First-principles data

At the binary-encounter-Bethe (BEB) theory on G0W0 levels//ωB97X-D3(BJ) level, gaseous PtMe3(OH) (name: hydroxotrimethylplatinum) (remark: not checked against measurements) shows a Maxwellian EII rate coefficient at kT_e = 2 eV of 5.7e-16 m³/s, a Maxwellian EII rate coefficient at kT_e = 3 eV of 4.4e-15 m³/s, a Maxwellian EII rate coefficient at kT_e = 5 eV of 2.7e-14 m³/s and a Maxwellian EII rate coefficient at kT_e = 10 eV of 1.4e-13 m³/s.

According to binary-encounter-Bethe (BEB) theory on Hartree-Fock orbitals with an ωB97M-V threshold, gaseous LaH(iPr)2 (name: hydridodiisopropyllanthanum) (remark: not checked against measurements) has a Maxwellian EII rate coefficient at kT_e = 2 eV of 1.7e-15 m³/s, a Maxwellian EII rate coefficient at kT_e = 3 eV of 9e-15 m³/s, a Maxwellian EII rate coefficient at kT_e = 5 eV of 4.3e-14 m³/s and a Maxwellian EII rate coefficient at kT_e = 10 eV of 1.9e-13 m³/s.

According to binary-encounter-Bethe (BEB) theory on G0W0 levels//ωB97X-D3(BJ), gaseous HfCl2(OtBu) (name: (tert-butoxo)dichlorohafnium) (remark: not checked against measurements) has a Maxwellian EII rate coefficient at kT_e = 2 eV of 8e-16 m³/s, a Maxwellian EII rate coefficient at kT_e = 3 eV of 5.6e-15 m³/s, a Maxwellian EII rate coefficient at kT_e = 5 eV of 3.4e-14 m³/s and a Maxwellian EII rate coefficient at kT_e = 10 eV of 1.7e-13 m³/s.

According to binary-encounter-Bethe (BEB) theory on G0W0 levels//ωB97X-D3(BJ), gaseous Ru(CO)3(CNMe) (name: tricarbonyl(methyl isocyanide)ruthenium) (remark: not checked against measurements) has a Maxwellian EII rate coefficient at kT_e = 2 eV of 1.3e-15 m³/s, a Maxwellian EII rate coefficient at kT_e = 3 eV of 7.2e-15 m³/s, a Maxwellian EII rate coefficient at kT_e = 5 eV of 3.6e-14 m³/s and a Maxwellian EII rate coefficient at kT_e = 10 eV of 1.6e-13 m³/s.

At the binary-encounter-Bethe (BEB) theory on G0W0 levels//ωB97X-D3(BJ) level, gaseous BMe(PH3) (name: methyl(phosphine)boron) (remark: not checked against measurements; a ground state's spin is unsure) shows a Maxwellian EII rate coefficient at kT_e = 2 eV of 1.2e-15 m³/s, a Maxwellian EII rate coefficient at kT_e = 3 eV of 5.5e-15 m³/s, a Maxwellian EII rate coefficient at kT_e = 5 eV of 2.4e-14 m³/s and a Maxwellian EII rate coefficient at kT_e = 10 eV of 9.8e-14 m³/s.

At the binary-encounter-Bethe (BEB) theory on G0W0 levels//ωB97X-D3(BJ) level, gaseous P(SiMe3)Cl2 (name: dichloro(trimethylsilyl)phosphine) (remark: not checked against measurements) shows a Maxwellian EII rate coefficient at kT_e = 2 eV of 6.3e-16 m³/s, a Maxwellian EII rate coefficient at kT_e = 3 eV of 5.1e-15 m³/s, a Maxwellian EII rate coefficient at kT_e = 5 eV of 3.4e-14 m³/s and a Maxwellian EII rate coefficient at kT_e = 10 eV of 1.7e-13 m³/s.

At the binary-encounter-Bethe (BEB) theory on G0W0 levels//ωB97X-D3(BJ) level, gaseous AsCl2(NEt2) (name: dichloro(diethylamino)arsine) (remark: not checked against measurements) shows a Maxwellian EII rate coefficient at kT_e = 2 eV of 5.7e-16 m³/s, a Maxwellian EII rate coefficient at kT_e = 3 eV of 4.9e-15 m³/s, a Maxwellian EII rate coefficient at kT_e = 5 eV of 3.3e-14 m³/s and a Maxwellian EII rate coefficient at kT_e = 10 eV of 1.7e-13 m³/s.

At the binary-encounter-Bethe (BEB) theory on G0W0 levels//ωB97X-D3(BJ) level, gaseous GaHMeCl (name: chlorohydrido(methyl)gallium) (remark: not checked against measurements) shows a Maxwellian EII rate coefficient at kT_e = 2 eV of 2e-16 m³/s, a Maxwellian EII rate coefficient at kT_e = 3 eV of 1.9e-15 m³/s, a Maxwellian EII rate coefficient at kT_e = 5 eV of 1.3e-14 m³/s and a Maxwellian EII rate coefficient at kT_e = 10 eV of 7.1e-14 m³/s.

At the binary-encounter-Bethe (BEB) theory on Hartree-Fock orbitals with an ωB97M-V threshold level, gaseous Si(OMe)3(Me-amd) (name: (N,N'-dimethylacetamidinato)trimethoxysilane) (remark: not checked against measurements) shows a Maxwellian EII rate coefficient at kT_e = 2 eV of 5.9e-16 m³/s, a Maxwellian EII rate coefficient at kT_e = 3 eV of 4.5e-15 m³/s, a Maxwellian EII rate coefficient at kT_e = 5 eV of 3e-14 m³/s and a Maxwellian EII rate coefficient at kT_e = 10 eV of 1.7e-13 m³/s.

At the binary-encounter-Bethe (BEB) theory on G0W0 levels//ωB97X-D3(BJ) level, gaseous Sc(SH) (name: (sulfanyl)scandium) (remark: not checked against measurements; a ground state's spin is unsure; spin-contaminated) shows a Maxwellian EII rate coefficient at kT_e = 2 eV of 1.8e-15 m³/s, a Maxwellian EII rate coefficient at kT_e = 3 eV of 7.9e-15 m³/s, a Maxwellian EII rate coefficient at kT_e = 5 eV of 3.1e-14 m³/s and a Maxwellian EII rate coefficient at kT_e = 10 eV of 1.1e-13 m³/s.

At the binary-encounter-Bethe (BEB) theory on G0W0 levels//ωB97X-D3(BJ) level, gaseous Zr(SiH3)4 (name: tetrakis(silyl)zirconium) (remark: not checked against measurements) shows a Maxwellian EII rate coefficient at kT_e = 2 eV of 1.1e-15 m³/s, a Maxwellian EII rate coefficient at kT_e = 3 eV of 8.3e-15 m³/s, a Maxwellian EII rate coefficient at kT_e = 5 eV of 4.8e-14 m³/s and a Maxwellian EII rate coefficient at kT_e = 10 eV of 2.2e-13 m³/s.

At the binary-encounter-Bethe (BEB) theory on Hartree-Fock orbitals with an ωB97M-V threshold level, gaseous Y(NH2)(NMe2)2 (name: amidobis(dimethylamido)yttrium) (remark: not checked against measurements) shows a Maxwellian EII rate coefficient at kT_e = 2 eV of 1e-15 m³/s, a Maxwellian EII rate coefficient at kT_e = 3 eV of 6.4e-15 m³/s, a Maxwellian EII rate coefficient at kT_e = 5 eV of 3.5e-14 m³/s and a Maxwellian EII rate coefficient at kT_e = 10 eV of 1.7e-13 m³/s.

At the binary-encounter-Bethe (BEB) theory on G0W0 levels//ωB97X-D3(BJ) level, gaseous P(OH)3 (name: trihydroxyphosphine) (remark: not checked against measurements) shows a Maxwellian EII rate coefficient at kT_e = 2 eV of 1.5e-16 m³/s, a Maxwellian EII rate coefficient at kT_e = 3 eV of 1.3e-15 m³/s, a Maxwellian EII rate coefficient at kT_e = 5 eV of 9.5e-15 m³/s and a Maxwellian EII rate coefficient at kT_e = 10 eV of 5.4e-14 m³/s.

According to binary-encounter-Bethe (BEB) theory on G0W0 levels//ωB97X-D3(BJ), gaseous GeF3(NH2) (name: aminotrifluorogermane) (remark: not checked against measurements) has a Maxwellian EII rate coefficient at kT_e = 2 eV of 4.2e-17 m³/s, a Maxwellian EII rate coefficient at kT_e = 3 eV of 5.5e-16 m³/s, a Maxwellian EII rate coefficient at kT_e = 5 eV of 5.4e-15 m³/s and a Maxwellian EII rate coefficient at kT_e = 10 eV of 3.9e-14 m³/s.

According to binary-encounter-Bethe (BEB) theory on Hartree-Fock orbitals with an ωB97M-V threshold, gaseous Hf(vinyl)(OMe)3 (name: trimethoxo(vinyl)hafnium) (remark: not checked against measurements) has a Maxwellian EII rate coefficient at kT_e = 2 eV of 5e-16 m³/s.

According to binary-encounter-Bethe (BEB) theory on G0W0 levels//ωB97X-D3(BJ), gaseous In(MeCp) (name: (methylcyclopentadienyl)indium) (remark: not checked against measurements) has a Maxwellian EII rate coefficient at kT_e = 2 eV of 1.2e-15 m³/s, a Maxwellian EII rate coefficient at kT_e = 3 eV of 6.9e-15 m³/s, a Maxwellian EII rate coefficient at kT_e = 5 eV of 3.6e-14 m³/s and a Maxwellian EII rate coefficient at kT_e = 10 eV of 1.6e-13 m³/s.